Calculated properties

1. wulfenite (lead molybdate) in I4$_{1}$/a: vdW-DF-C09 calculated E$_{gap}$ 2.39 eV
2. MgIn$_{2}$Se$_{4}$ (magnesium indium selenide) in P-42m: LMBJ calculated E$_{gap}$ 2.13 eV
3. Mg5SSeTe3 in R3m, +0.8% uniaxial strain along [0001]: SCAN calculated E$_{gap}$ 2.17 eV
4. AlBAs$_{2}$ in P-4m2, (001)-plane biaxial strain: +0.75%: HSE06 hybrid DFT calculated E$_{gap}$ 1.19 eV
5. Al$_{3}$P$_{2}$As in I-4m2, at 3 GPa: TASK calculated E$_{gap}$ 2.31 eV
6. Hf$_{2}$SiGeO$_{8}$ in I-4m2: DFT-LDA calculated E$_{gap}$ 4.75 eV
7. Hf$_{3}$S$_{5}$Te in P3m1: HSE06 hybrid DFT calculated E$_{gap}$ 0.00 eV
8. ordered Sc$_{0.625}$Ga$_{0.375}$N in P4mm, lattice parameters set to Sc$_{5}$Al$_{3}$N$_{8}$ values: r²SCAN+D3(BJ)-ATM calculated E$_{gap}$ 0.71 eV